Simulation summary

1. CoPtCu6 (P-6m2, no. 187), biaxial ε∥ = +0.75%, (0001) plane: EAM (force field) strain energy per atom 1.214 meV atom⁻¹, average of the two in-plane principal stresses (tension taken as positive) 2.169 GPa
2. HfZrO4 (P21/m, no. 11), +3.38% shear, axes [001] and [010]: DFT (PBE) strain energy per atom 2.313 meV atom⁻¹, shear stress component 1.903 GPa
3. In3GaSbAs3 (R3m, no. 160), biaxial ε∥ = -1%, (0001) plane: DFT (PBE) strain energy per atom 2.041 meV atom⁻¹, average of the two in-plane principal stresses (tension taken as positive) -1.085 GPa
4. GeNiSi (F-43m, no. 216), biaxial ε∥ = +1%, (001) plane: PET-MAD-S 1.6 (machine-learned potential) strain energy per atom 1.709 meV atom⁻¹, average of the two in-plane principal stresses (tension taken as positive) 1.948 GPa
5. InGa3As2Sb2 (Amm2, no. 38), biaxial ε∥ = +1.5%, (010) plane: PET-OMat-S (machine-learned potential) strain energy per atom 3.999 meV atom⁻¹, average of the two in-plane principal stresses (tension taken as positive) 1.457 GPa
6. wurtzite CdSe (P63mc), +3% uniaxial strain along [0001], other dimensions held: MACE-MPA-0 (machine-learned potential) strain energy per atom 5.652 meV atom⁻¹, uniaxial stress (tension positive) 1.961 GPa
7. Al2SeS (R3m, no. 160), biaxial ε∥ = -1.2%, (0001) plane: PET-OMAD-S+D3(BJ) (machine-learned potential) strain energy per atom 2.442 meV atom⁻¹, average of the two in-plane principal stresses (tension taken as positive) -1.534 GPa
8. CdSnO3 (R32, no. 155), biaxial ε∥ = -3%, (11-20) plane: MACE-MPA-0+D3(BJ) (machine-learned potential) strain energy per atom 15.21 meV atom⁻¹, average of the two in-plane principal stresses (tension taken as positive) -6.503 GPa
9. Zn2ZrTiO6 (C2/m, no. 12), biaxial ε∥ = +1%, (001) plane: rigid-ion Morse (force field) strain energy per atom 2.008 meV atom⁻¹, average of the two in-plane principal stresses (tension taken as positive) 2.573 GPa
10. Mg2SiO4 (Fd-3m, no. 227), ε_[110] = -0.8%, uniaxial: rigid-ion Morse (force field) strain energy per atom 0.506 meV atom⁻¹, uniaxial stress (tension positive) -2.099 GPa
11. YSc2InN4 (I4/mmm), -2.4% uniaxial strain along [110]: DFT-LDA strain energy per atom 7.506 meV atom⁻¹, uniaxial stress (tension positive) -8.221 GPa
12. WTe2, two-dimensional (2D) nanosheet, isotropic in-plane strain of -0.8%: Stillinger-Weber (force field) strain energy per atom 1.548 meV atom⁻¹, avg. in-plane σ2D (tension > 0) -0.854 N/m
13. Ag2Cu3NiSn2 (Pm, no. 6), +3% (100) biaxial strain, out-of-plane dimension fixed: DFT (PBE) (remark: doubtful) strain energy per atom 17.39 meV atom⁻¹
14. Sr2InTaO6 (C2/m, no. 12), biaxial ε∥ = +3%, (100) plane: PET-OMat-S+D3(BJ) (machine-learned potential) strain energy per atom 21.00 meV atom⁻¹, average of the two in-plane principal stresses (tension taken as positive) 7.825 GPa
15. GaP (R-3m), +1.5% biaxial strain in the (0001) plane: r2SCAN meta-GGA strain energy per atom 5.358 meV atom⁻¹, average of the two in-plane principal stresses (tension taken as positive) 2.736 GPa
16. Ba2TiSnO6 (Pmm2, no. 25), ε_[001] = +0.5%, uniaxial: rigid-ion Morse (force field) (remark: doubtful) strain energy per atom 0.177 meV atom⁻¹, uniaxial stress (tension positive) 0.853 GPa
17. CdI2, sheet, +4% biaxial strain in its plane: DFT (PBE) strain energy per atom 15.59 meV atom⁻¹, avg. in-plane σ2D (tension > 0) 1.081 N/m
18. Si4Ge3Sn (Pm, no. 6), +1.5% (100) biaxial strain, out-of-plane dimension fixed: DFT (PBE) strain energy per atom 5.413 meV atom⁻¹, average of the two in-plane principal stresses (tension taken as positive) 2.488 GPa
19. CoAl (C2/m, no. 12), biaxial ε∥ = +1%, (010) plane: PET-OMat-S (machine-learned potential) strain energy per atom 1.905 meV atom⁻¹, average of the two in-plane principal stresses (tension taken as positive) 2.466 GPa
20. Sn2S3Se (Imm2, no. 44), biaxial ε∥ = +1.5%, (001) plane: DFT (PBEsol) strain energy per atom 1.924 meV atom⁻¹, average of the two in-plane principal stresses (tension taken as positive) 0.957 GPa
21. In2GaAlN4 (Pm, no. 6), under uniaxial strain of +2% in the [001] direction, other dimensions fixed: DFT (PBEsol) strain energy per atom 3.928 meV atom⁻¹, uniaxial stress (tension positive) 4.936 GPa
22. NbPtS4, two-dimensional (2D) nanosheet, isotropic in-plane strain of +1.2%: vdW-DF-C09 strain energy per atom 2.020 meV atom⁻¹, avg. in-plane σ2D (tension > 0) 0.882 N/m
23. ScPb2TaO6 (Amm2, no. 38), biaxial ε∥ = +3%, (100) plane: SevenNet-0+D3(BJ) (machine-learned potential) strain energy per atom 12.18 meV atom⁻¹, average of the two in-plane principal stresses (tension taken as positive) 4.174 GPa
24. SnGe3Te4 (R-3m), +2.4% biaxial strain in the (10-10) plane: PET-OMat-S (machine-learned potential) strain energy per atom 7.513 meV atom⁻¹, average of the two in-plane principal stresses (tension taken as positive) 1.708 GPa